Calculated properties

Formula	Symmetry	Method	Result
PTeSe₃	P2₁/c	r²SCAN+rVV10	exfoliation energy per unit area 17.4 meV/Å^2; exfoliation energy per atom 93 meV per atom; monolayer ionization energy 5.29 eV
Ir(SH)S	R3m	r²SCAN+rVV10	exfoliation energy per unit area 38.8 meV/Å^2; exfoliation energy per atom 109 meV per atom; exfoliation energy E_exf referenced to a more stable stacking sequence 42.8 meV/Å^2; vacuum level difference between the two sides of the monolayer 3.35 eV
Cu2CrS4	P-42m	r²SCAN+rVV10	exfoliation energy per unit area 19.9 meV/Å^2; exfoliation energy per atom 77 meV per atom; exfoliation energy E_exf referenced to a more stable stacking sequence 21.8 meV/Å^2; monolayer ionization energy 5.57 eV
GaSiSe₃	P3̄1m	r²SCAN+rVV10	exfoliation energy per unit area 17.0 meV/Å^2; exfoliation energy per atom 59 meV per atom; exfoliation energy E_exf referenced to a more stable stacking sequence 17.9 meV/Å^2; monolayer ionization energy 6.12 eV
Nb2CTeS	P3m1	r²SCAN+rVV10	exfoliation energy per unit area 31.7 meV/Å^2; exfoliation energy per atom 61 meV per atom; single-layer electronic density of states at the Fermi energy 0.23 per eV per atom; single-layer band overlap 0.21 eV; vacuum level difference between the two sides of the monolayer 1.52 eV
PuCCl	C2/m	r²SCAN+rVV10	exfoliation energy per unit area 15.4 meV/Å^2; exfoliation energy per atom 33 meV per atom; single-layer work function Φ 5.05 eV; overall nucleus-to-nucleus thickness of the 2D sheet 6.60 angstrom; relaxation strain of the exfoliated layer 0.0 %
RhTeBr	P3m1	r²SCAN+rVV10	exfoliation energy per unit area 18.5 meV/Å^2; exfoliation energy per atom 75 meV per atom; exfoliation energy E_exf referenced to a more stable stacking sequence 18.9 meV/Å^2; vacuum level difference between the two sides of the monolayer 0.70 eV
Sr2PdAl	R3m	r²SCAN+rVV10	exfoliation energy per unit area 41.3 meV/Å^2; exfoliation energy per atom 171 meV per atom; single-layer electronic density of states at the Fermi energy 0.78 per eV per atom; single-layer work function Φ 2.82 eV; net magnetic moment of the monolayer 0.14 μB per formula unit
intermetallic Sr₂RhIr	Cm	r²SCAN+rVV10	exfoliation energy per unit area 36.4 meV/Å^2; exfoliation energy per atom 146 meV per atom; single-layer electronic density of states at the Fermi energy 0.77 per eV per atom; single-layer work function Φ 2.72 eV; net magnetic moment of the monolayer 1.42 μB per formula unit
V2WS6	C2/m	r²SCAN+rVV10	exfoliation energy per unit area 23.1 meV/Å^2; exfoliation energy per atom 69 meV per atom; exfoliation energy E_exf referenced to a more stable stacking sequence 24.3 meV/Å^2; single-layer work function Φ 5.69 eV; overall nucleus-to-nucleus thickness of the 2D sheet 3.08 angstrom
BiPd₂Te₂ (bismuth palladium telluride)	P6₃/mmc	r²SCAN+rVV10	exfoliation energy per unit area 37.6 meV/Å^2; exfoliation energy per atom 114 meV per atom; single-layer electronic density of states at the Fermi energy 0.49 per eV per atom; single-layer work function Φ 5.07 eV; overall nucleus-to-nucleus thickness of the 2D sheet 5.25 angstrom
CoO2	C2/m	r²SCAN+U+rVV10	exfoliation energy per unit area 22.7 meV/Å^2; exfoliation energy per atom 51 meV per atom; monolayer ionization energy 8.69 eV; electron affinity of the monolayer 7.14 eV
intermetallic IrPtBi₄	P2/m	r²SCAN+rVV10	exfoliation energy per unit area 59.7 meV/Å^2; exfoliation energy per atom 267 meV per atom; exfoliation energy E_exf referenced to a more stable stacking sequence 60.5 meV/Å^2; single-layer electronic density of states at the Fermi energy 0.65 per eV per atom; single-layer work function Φ 4.01 eV
VPS4	P-1	r²SCAN+rVV10	exfoliation energy per unit area 16.5 meV/Å^2; exfoliation energy per atom 51 meV per atom; monolayer ionization energy 6.06 eV; electron affinity of the monolayer 4.63 eV
IrWSe₄ (iridium tungsten selenide)	Cm	r²SCAN+rVV10	exfoliation energy per unit area 22.2 meV/Å^2; exfoliation energy per atom 77 meV per atom; vacuum level difference between the two sides of the monolayer 0.08 eV
PbHgBr₄ (lead mercury bromide)	C2/m	r²SCAN+rVV10	exfoliation energy per unit area 11.6 meV/Å^2; exfoliation energy per atom 60 meV per atom; exfoliation energy E_exf referenced to a more stable stacking sequence 12.1 meV/Å^2
Nb₂PdSe₆ (niobium palladium selenide)	C2/m	r²SCAN+rVV10	exfoliation energy per unit area 23.0 meV/Å^2; exfoliation energy per atom 82 meV per atom; single-layer electronic density of states at the Fermi energy 0.17 per eV per atom; single-layer band overlap 0.38 eV; single-layer work function Φ 5.35 eV
VTe₅ (vanadium telluride)	Cmcm	r²SCAN+rVV10	exfoliation energy per unit area 17.1 meV/Å^2; exfoliation energy per atom 75 meV per atom; single-layer electronic density of states at the Fermi energy 0.13 per eV per atom; single-layer band overlap 0.22 eV; single-layer work function Φ 4.49 eV
NbMoS₄ (niobium molybdenum sulfide)	Pm	r²SCAN+rVV10	exfoliation energy per unit area 24.8 meV/Å^2; exfoliation energy per atom 76 meV per atom; monolayer ionization energy 6.30 eV; electron affinity of the monolayer 6.08 eV
Y3C	Immm	r²SCAN+rVV10	exfoliation energy per unit area 127.7 meV/Å^2; exfoliation energy per atom 582 meV per atom; single-layer electronic density of states at the Fermi energy 0.83 per eV per atom; single-layer work function Φ 3.01 eV; net magnetic moment of the monolayer 1.41 μB per formula unit
PtSnS4	C2/m	r²SCAN+rVV10	exfoliation energy per unit area 20.2 meV/Å^2; exfoliation energy per atom 75 meV per atom; monolayer ionization energy 6.40 eV
intermetallic La₆Co₂Ir	P3̄1m	r²SCAN+rVV10	exfoliation energy per unit area 50.9 meV/Å^2; exfoliation energy per atom 246 meV per atom; exfoliation energy E_exf referenced to a more stable stacking sequence 56.4 meV/Å^2; single-layer electronic density of states at the Fermi energy 0.79 per eV per atom; single-layer work function Φ 2.69 eV
Sb₂Te₂Se	R3̄m	r²SCAN+rVV10	exfoliation energy per unit area 19.6 meV/Å^2; exfoliation energy per atom 60 meV per atom; monolayer ionization energy 5.08 eV
La(H2PO2)3·H2O	P-1	r²SCAN+rVV10	exfoliation energy per unit area 21.6 meV/Å^2; exfoliation energy per atom 36 meV per atom; exfoliation energy E_exf with the layer frozen at its bulk geometry 26.8 meV/Å^2; monolayer ionization energy 6.53 eV